Computed values

## gas-phase reaction Ru(Me-amd)2(CO)2 → Ru(Me-amd)2(CO) + CO, Me-amd: N,N'-dimethylacetamidinato
a collision-limit estimate on r2SCAN-D4//PBE0-D3(BJ) results
remark: not checked against measurements
log10 of an upper bound on the high-pressure rate constant in s⁻¹ (200 °C): -3.7
log10 of an upper bound on the high-pressure rate constant in s⁻¹ (300 °C): 0.1
log10 of an upper bound on the high-pressure rate constant in s⁻¹ (400 °C): 2.9

## 4H-carborundum, Rh(Si), lowest formation energy configuration for each q
HSE06 results
remark: not checked against measurements
relaxation volume (charge -1, Fermi level at the valence band top): 6.2 Å³
relaxation volume (charge -1, Fermi level at the conduction band bottom): 5.8 Å³
slope of the formation energy with tensile biaxial strain in the (001) plane (charge -1, Fermi level at the valence band top): -97 meV/%
slope of the formation energy with tensile strain under uniaxial stress along [100] (charge -1, Fermi level at the valence band top, minimum over orientations): -82 meV/%
slope of the formation energy with tensile strain under uniaxial stress along [100] (charge -1, Fermi level at the valence band top, maximum over orientations): -17 meV/%

## monoclinic hafnium dioxide, Cr(Hf), μ_tot(q = +2) = 2 μB, μ_tot(q = +1) = 1 μB
r²SCAN results
remark: the same atoms are lower as another defect; the spin is unsure; one charge would lose its carrier to a band; the host itself traps this carrier about as well; this method missed its lab check
transition level above valence band (+2/+1): -0.24 eV
transition level below conduction band (+2/+1): 4.83 eV

## Be-Zr co-doped wurtzite AlN with 8.33% Be and 8.33% Zr on the cation sites, stress-free, Al40Be4Zr4N48 SQS supercell, one configuration
r2SCAN+rVV10 results
mean Bader charge of Al: 2.50 e
mean Bader charge of Be: 1.73 e
mean Bader charge of Zr: 2.29 e
mean Bader charge of N: -2.42 e

## oxygen at the Σ5 (210)[001] symmetric tilt grain boundary in bcc tungsten, 0.90 nm² per solute atom
r²SCAN results
remark: only its sign was checked against measurements
Rice-Wang change in the work of separation per solute atom (negative if embrittling) (solute at its most stable site on either fracture surface): -2.36 eV
change in the work of separation per area (solute at its most stable site on either fracture surface): -0.42 J/m²

## a-SiO2 with 2.1 OSiMe3/nm² and 2.1 OH/nm², etch step (*O)3Si(OH) + H2O(g) → (*O)2Si(OH)2 + *OH (H2O breaking the Si-O back bond), reacting Si initially has O nearest neighbors at 1.60, 1.61, 1.62 and 1.65 Å and loses its bond to the one at 1.65 Å, 1.45 nm² cell
transition-state theory on HSE06-D3(BJ)//r2SCAN+rVV10 with a ωB97M-V cluster correction results
remark: r2SCAN+rVV10 missed its lab check on barriers; a higher saddle may lie on the way; one patch of a glass that a learned potential made; one site of one small amorphous model
log10 of the rate of crossing the barrier in s⁻¹ (from the gas at 1 Torr, per free site, 25 °C): -16.4
log10 of the rate of crossing the barrier in s⁻¹ (from the gas at 1 Torr, per free site, 250 °C): -8.5
log10 of the rate of crossing the barrier in s⁻¹ (from the gas at 1 Torr, per free site, 600 °C): -4.3
log10 of the rate constant of crossing the barrier in s⁻¹ (from the adsorbed state, 25 °C): -13.1
log10 of the rate constant of crossing the barrier in s⁻¹ (from the adsorbed state, 250 °C): -2.3
log10 of the rate constant of crossing the barrier in s⁻¹ (from the adsorbed state, 600 °C): 3.4

## Σ3 (112)[1-10] symmetric tilt grain boundary in fcc Au
PBEsol + Landauer transport results
remark: the same calculation in r2SCAN missed its lab check
specific resistance: 0.205 fΩ m²
mean electron reflection probability: 15.0 %
Landauer conductance per area: 0.7347 ×10¹⁵ S/m²

## gas-phase dissociative electron attachment e⁻ + RhMe(CO) → RhMe⁻ + CO
r2SCAN-D4//ωB97X-D3(BJ) results
remark: not checked against measurements
thermochemical threshold energy at 0 K: 1.53 eV

## the reaction SiBr2I2* → SiBrI2* + Br* on Si-terminated C49-TiSi2(021) (axes a < c < b)
rev-vdW-DF2 results
remark: this method missed its lab check; the path may rise further; only an estimate, as no saddle converged; the top lies below the separated reactants or products
activation barrier from the adsorbed reactant: -0.09 eV
energy of the transition state relative to the gas-phase reactant: -0.66 eV

## clean TiN(100) surface, reaction Ru(tmm)(CO)3 → Ru(tmm)(CO)2* + CO* (Ru(tmm)(CO)3 = tricarbonyl(trimethylenemethane)ruthenium) at a full inhibitor layer of ethanethiol (bound by EtSH → C2H5S* + ½ H2; 5.0 per nm²), less one molecule per cell,, 1.78 nm² periodic slab model
optB88-vdW//r2SCAN+rVV10 results
remark: not checked against measurements; a higher saddle may lie on the way; from a constrained structure, not a true saddle
transition-state energy (relative to the separated reactants): 1.14 eV
activation barrier (from the adsorbed state): 2.30 eV
shift of the transition-state energy by the inhibitor (inhibited less uninhibited surface, each at its best site): 1.72 eV

## hexagonal osmium (P6_3/mmc), H(i), at 1 bar H2, assuming no compound formation
RPBE on rescaled r2SCAN geometries results
log10 of the solubility in H atoms per host atom (100 °C): -17.1
log10 of the solubility in H atoms per host atom (400 °C): -11.0
log10 of the solubility in H atoms per host atom (800 °C): -8.1

## clean (111) surface of copper, tetraisopropoxohafnium adsorbed on a full inhibitor layer of acetylacetone (enol) (bound by Hacac → C5H7O2* + ½ H2; 2.7 per nm²), less one molecule per cell,, 1.48 nm² periodic slab model
r2SCAN+rVV10 results
shortest distance from the molecule's O to the surface's Cu: 2.09 Å
shortest distance from the molecule's Hf to an inhibitor's O: 2.16 Å
height of the precursor's Hf above the undisturbed layer's top heavy atom: 0.2 Å
net Bader charge of the adsorbed molecule: -0.03 e

## amorphous In-Ga oxide (In:Ga = 3:1), O atom (bonded to 3 In and 1 Ga; 3.26 Å from the defect) at an O vacancy (charge 0; the missing O was bonded to 2 In and 1 Ga; nearest metals Ga at 1.6 Å, In at 2.2 Å, In at 2.6 Å, Ga at 3.0 Å and In at 3.6 Å)
HSE06 on r2SCAN geometries results
remark: such values missed their lab check; a learned potential made the glass
quadrupole coupling C_Q of ¹⁷O: 4.72 MHz

## defect-pyrochlore BaTiO3, stress-free, space group Cc
r2SCAN+rVV10 results
remark: not checked against measurements; the defect-pyrochlore cell is probably only metastable; the defect-pyrochlore cell's phonons weren't tested
mean bond length of Ba: 2.627 Å
effective coordination number of Ba: 6
mean bond length of Ti: 1.975 Å
effective coordination number of Ti: 6

## amorphous Si3N4 surface with 4.3 NH2 nm⁻² and 4.3 NH nm⁻², reaction N-H* + Ru(tmm)(CO)3 → N-Ru(CO)3(tmm·H)* (Ru(tmm)(CO)3 = tricarbonyl(trimethylenemethane)ruthenium) at a full inhibitor layer of butylamine (bound by BuNH2 → C4H11N*; 1.7 per nm²), less one molecule per cell,, 1.16 nm² periodic slab model
r2SCAN+rVV10 results
remark: not checked against measurements; a lower path may exist; from a constrained structure, not a true saddle; its edge-sharing tetrahedra may be unusually reactive; one patch of a glass that a learned potential made; the slab has a lower form; the true top may be higher
transition-state energy (relative to the separated reactants): 0.24 eV
activation barrier (from the adsorbed state): 0.98 eV
shift of the transition-state energy by the inhibitor (inhibited less uninhibited surface, each at its best site): -0.13 eV

## gaseous tetraisopropoxotitanium (Ti(OiPr)4), Ti atom (bonded to 4 O), isolated gas-phase molecule
HSE06 ΔSCF on r2SCAN+rVV10 geometries results
remark: less sure for a transition metal in a compound
core-level Ti 2p3/2 binding-energy shift (relative to Ti bonded to 4 Cl in gaseous TiCl4): -2.48 eV